Computed values

Formula; Space group; Case; Theory; Theoretical VBM–CBM gap [eV]
Sr₄N₂HBr; No. 166; -; HSE; 2.89
SnGe3S2Se6; Pm; -; HSE06+D3(BJ); 0.28
Pb₃Se₄; No. 12; -; HSE12s+SOC; 0.00
AgSbS; C2/m; at 4.5 GPa; AM05; 0.00